DFT results

Co4 Ga5 Ir1 [P4/mmm]
functional: r2SCAN
interband contribution to ε_2 at 3 eV: 9.8
interband contribution to ε_2 at 5 eV: 9.8

Ca1 Sn1 Sr1 [P6̄2m]
functional: r2SCAN+SOC
valence-band spin splitting: 0.00 meV
magnitude of the conduction-band spin splitting: 0.00 meV